Computed values

Calculations on a (201) slab of monoclinic yttrium hafnium nitride (Y4HfN5) (C2/m) with r2SCAN meta-GGA yield a surface energy of 1.60 J/m2.
With r2SCAN meta-GGA, we obtain for the orthorhombic ordered ZnGa0.6Al0.4AsS(100) surface (Pmm2) a surface energy of 0.65 J/m2.
Calculations on rhombohedral Mo2Ni6Sb2O17 (R32) with r²SCAN+U+rVV10 (remark: the magnetic order is undecided) yield a net magnetic moment of 0.15 μB/atom.
Calculations on palmierite-type Nb2Ba3O8 (R-3m) with r2SCAN meta-GGA yield a hole self-trapping energy of 0.91 eV and a depth of the self-trapped hole's level of 2.61 eV.
Calculations on tetragonal thallium protactinium oxide (TlPaO4) (I41/a) with r2SCAN meta-GGA yield a density of 10.24 g/cm³ and a cohesive energy of 5.85 eV/atom.
With r2SCAN meta-GGA, we obtain for the tetragonal CdSb2O6(100) surface (P42/mnm) a surface energy of 1.06 J/m2.
With r2SCAN meta-GGA, we obtain for the monoclinic Mg5O4Te(130) surface (C2) a surface energy of 0.28 J/m2.
With r²SCAN+rVV10, we obtain for cubic potassium magnesium chloride (K2MgCl4) (Fd-3m) a shear modulus of 8 GPa and a Young's modulus of 21 GPa.